Calculated properties

NaLaMgWO6 (space group C2/m) | DFT-HSE06 | formation energy -2.7 eV/atom
Ag2TiTeO6 (space group R3) | DFT-r2SCAN | formation energy -1.5 eV/atom
RuS (space group F-43m, no. 216) | DFT-r2SCAN | formation energy -0.3 eV/atom
Sc2NbCrC3 (space group Cmcm) | DFT-r2SCAN | formation energy -0.6 eV/atom
K2CdO2 (space group Pbcn, no. 60) | DFT-r2SCAN | formation energy -1.3 eV/atom
Ta3Fe3AlSi5 (space group Immm) | DFT-r2SCAN | formation energy -0.4 eV/atom
Li2Y2Zn15 (space group R-3m) | DFT-r2SCAN | formation energy -0.3 eV/atom
Ta4Cr3 (space group P6/mmm, no. 191) | DFT-r2SCAN | formation energy 0.1 eV/atom
Si4AsTe5 (space group Immm, no. 71) | r2SCAN+rVV10 | formation energy 0.2 eV/atom
CaBi2O6 (space group P-31m) | DFT-HSE06 | formation energy -1.3 eV/atom
Mg2HfIn3 (space group Cmmm, no. 65) | r2SCAN+rVV10 | formation energy -0.2 eV/atom
CaPtZn (space group Imma, no. 74) | r2SCAN+rVV10 | formation energy -0.8 eV/atom